At the HSE06+rVV10 on r2SCAN+rVV10 geometries level, one Hf atom on substrate-free monolayer 1H-MoSe$_2$ with an isolated O_Se point defect in the top Se sublayer (remark: not checked against measurements; the highest hop lies on one face, not in the crossing; leaving the opening costs more; at its deepest site the atom has taken the place of one Mo, which it pushed off; a lower state that displaces an atom of the sheet isn't counted) shows a barrier to pass through the sheet from its deepest site of 1.96 eV.
According to RPBE on r2SCAN+rVV10 geometries, one Zr atom on substrate-free monolayer 1H-MoSe$_2$ with a Mo-centred vacancy complex that includes all six Se neighbours, three from each face (remark: not checked against measurements; the empty opening is metastable; leaving the opening costs more) has a barrier to pass through the sheet from its deepest site of 0.21 eV.